CuAl2-type AgIn2 by r²SCAN+rVV10 => shear modulus 21 GPa, Young's modulus 58 GPa